According to r2SCAN+rVV10, monoclinic AgTl3Rb2Br6 [C2/m] has an energy above hull (E_hull) of 48 meV per atom, a crystal binding energy relative to isolated atoms of 2.90 eV atom⁻¹, a density of 5.50 g/cm³ and an energy of formation including the spin-orbit interaction of -1.126 eV atom⁻¹. According to r2SCAN, monoclinic AlCuAu2 [Cm] has a real dielectric function ε_1(633 nm) of -14 and an imaginary permittivity ε″ at 633 nm of 15. According to r2SCAN, orthorhombic WTiB4 [Immm] has an interband part of Im ε(ω) at a photon energy of 3 eV of 7.8 and an interband part of Im ε(ω) at a photon energy of 5 eV of 8.9. According to r2SCAN+rVV10, recoil-free γ-ray resonance absorption by tin-119 in tetragonal SnAg2BaAs [I4mm] has an isomer shift (IS) at the Sn site relative to CaSnO3 or SnO2 of 1.90 mm/s, a Mössbauer quadrupole splitting of tin of -0.97 mm/s, an EFG V_zz (Sn) of 11.8 ×10²¹ V/m² and a η of the EFG at Sn of 0.00. According to r2SCAN+rVV10, tetragonal RuEuB [P4/nmm] has an interband part of Im ε(ω) at a photon energy of 3 eV of 8.0 and an interband part of Im ε(ω) at a photon energy of 5 eV of 7.2. According to r2SCAN, Ti4CoNiAs2 [Pm] has an As 4s PDOS per atom integrated over occupied states of 1.6, an occupied As 4s band center relative to the Fermi level of -12.26 eV, an As 4p PDOS per atom integrated over occupied states of 4.0 and an occupied As 4p band center relative to the Fermi level of -4.38 eV. According to r2SCAN, monoclinic ScBiAg2Se4 [P2/m] has an energy above hull (E_hull) of 35 meV per atom, a crystal binding energy relative to isolated atoms of 3.54 eV atom⁻¹, a density of 6.93 g/cm³ and an energy of formation including the spin-orbit interaction of -0.730 eV atom⁻¹. At the r2SCAN level, cubic AlAuNb6 [Pm-3] shows an elastic shear modulus of 63.1 GPa, an elastic modulus of 169 GPa, a negative ratio of transverse to axial strain of 0.34, a density of 9.22 g/cm³, an inverse volume compressibility of 177 GPa and an elastic anisotropy index Aᵁ of 0.53. At the r2SCAN level, cubic CuIrSc2 [Fm-3m] shows a volume of 16.7 A^3/atom. According to r2SCAN + SOC, monoclinic Be2CsP3O10 [C2/c] has a r2SCAN gap with SOC of 6.50 eV. At the r2SCAN+U level, monoclinic VO4Se [P21/c] shows a single-crystal elastic constant C46 of -17.7 GPa. According to r2SCAN, tetragonal ZnCoSc2C [P4/mmm] has a C 2p PDOS per atom integrated over occupied states of 3.5 and an occupied C 2p band center relative to the Fermi level of -4.04 eV. At the r2SCAN level, tetragonal SnGa3Au4Sr2 [P-4m2] shows a calculated E_g^SOC of 0.00 eV. At the r2SCAN+U level, monoclinic NiSeO4·H2O [C2/c] shows a single-crystal elastic constant C46 of -6.7 GPa. At the r2SCAN level, tetragonal InMgLaSr [P4mm] shows a L* value of 81, an a* coordinate in CIELAB color space of -1, a colour coordinate b* of 4 and a C* of 4. According to r2SCAN, tetragonal PuBiO4 [I41/amd] has a saturation magnetic polarisation J_s of 0.44 T and a spin polarisation at the Fermi level of 89 %. At the r2SCAN level, monoclinic KGeVS3 [P21/m] shows a minimum Ge–S interatomic distance of 2.29 Å, a minimum V–S interatomic distance of 2.32 Å and a minimum K–S interatomic distance of 3.15 Å. At the r2SCAN level, tetragonal In2Pd4Sr [I4/mcm] shows a Sr 4d projected DOS at the Fermi level (states/eV per Sr atom) of 0.28, a Pd 4d projected DOS at the Fermi level (states/eV per Pd atom) of 0.23, an In 5s projected DOS at the Fermi level (states/eV per In atom) of 0.086 and an In 5p projected DOS at the Fermi level (states/eV per In atom) of 0.58. According to r2SCAN, tetragonal GaZnCuCo [P4mm] has a logarithmic derivative of the magnetic moment with respect to volume of 2.09 and an inverse volume compressibility of 141 GPa. According to r2SCAN, tetragonal AgPtLa6 [I4/mmm] has a N(E_F) of 1.04 per eV per atom. At the r2SCAN level, monoclinic CoSi3P3 [P21] shows an elastic shear modulus of 103 GPa, an elastic modulus of 243 GPa, a negative ratio of transverse to axial strain of 0.18, a density of 3.65 g/cm³, an inverse volume compressibility of 126 GPa and an elastic anisotropy index Aᵁ of 0.26. At the r2SCAN level, tetragonal SnPd2Ca5 [I4/mcm] shows a saturation magnetic polarisation J_s of 0.019 T and a spin polarisation at the Fermi level of 19 %. At the r2SCAN level, monoclinic OsCa2Na3O6 [C2/m] shows an average net Bader charge per Na atom of 0.87 e, an average net Bader charge per Ca atom of 1.54 e, an average net Bader charge per Os atom of 2.22 e and an average net Bader charge per O atom of -1.32 e. At the r2SCAN level, InSn4Bi [C2/m] shows an EFG V_zz (In) of 8.06 ×10²¹ V/m², a η of the EFG at In of 0.52, an abs(C_Q) for In of 150 MHz, a max. NQR freq. (In) of 24.5 MHz, an EFG V_zz (Bi) of -12.7 ×10²¹ V/m² and a η of the EFG at Bi of 0.10.